orthorhombic BiCrO$_{4}$ (Cmmm) / r2SCAN+U / bismuth electric field gradient (V$_{zz}$): 20.2 ×10²¹ V/m² / EFG asymmetry parameter η at the Bi site: 0.93 / abs(C$_{Q}$) for Bi: 206 MHz / highest pure quadrupole resonance frequency of bismuth: 31.8 MHz / chromium electric field gradient (V$_{zz}$): 2.98 ×10²¹ V/m² / EFG asymmetry parameter η at the Cr site: 0.46
MgMn3CrO8 (C2/m) / r2SCAN+U / opposite-spin valence band edge below the VBM: 1.37 eV / energy separation between the spin-up and spin-down conduction band minima: 0.68 eV
Rb6MoP4 (P63mc) / r2SCAN+rVV10 / conduction-band effective mass parallel to the ab plane: 1.9 m₀ / electron effective mass along the c axis: 2.5 m₀
orthorhombic Hf$_{5}$Co$_{6}$Zn (Immm) / r²SCAN / heat of formation: -0.3 eV atom⁻¹
orthorhombic Sr$_{2}$AuGeSi$_{2}$ (Fmmm) / r²SCAN / density of states at the Fermi level with spin-orbit coupling: 0.12 per eV per atom
hexagonal AuPbSb (P6$_{3}$mc) / r2SCAN+rVV10 / density of electronic states at ε$_{F}$: 0.22 per eV per atom
tetragonal GdAu$_{2}$ (I4/mmm) / r²SCAN / nearest-neighbour Au–Au distance: 3.01 Å / Gd–Au nearest-neighbor distance: 3.03 Å
trigonal PdGeF$_{6}$ (P$\bar{3}$1c) / r²SCAN / C11: 82.1 GPa / C12: 28.3 GPa / C13: 39.3 GPa / C33: 95.9 GPa / C44: 46.5 GPa / C15: -16.3 GPa
monoclinic RbSrMgBr$_{5}$ (C2/c) / r2SCAN+rVV10 / mean Bader charge on rubidium atoms: 0.87 e / mean Bader charge on strontium atoms: 1.60 e / mean Bader charge on magnesium atoms: 1.70 e / mean Bader charge on bromine atoms: -0.83 e
orthorhombic Ba$_{2}$InN (Cmcm) / r2SCAN+rVV10 / unscreened plasma energy of the conduction electrons: 2.16 eV / smallest eigenvalue of the unscreened plasma frequency tensor: 1.36 eV / lowest plasmon excitation energy: 8.98 eV / α$_{s}$ (opaque sample): 54 % / T$_{lum}$ (film thickness 10 nm): 32 % / width of the hyperbolic frequency range: 0.62 eV
rhombohedral CaAu$_{4}$ZnAl$_{2}$ (R$\bar{3}$m) / r²SCAN / theoretical energy band gap: 0.0 eV
tetragonal ScCu$_{2}$Ge$_{2}$ (P4/nmm) / r²SCAN / Sc 3d partial density of states at the Fermi level per eV per Sc atom: 0.55 / Cu 3d partial density of states at the Fermi level per eV per Cu atom: 0.11 / Ge 4s partial density of states at the Fermi level per eV per Ge atom: 0.050 / Ge 4p partial density of states at the Fermi level per eV per Ge atom: 0.27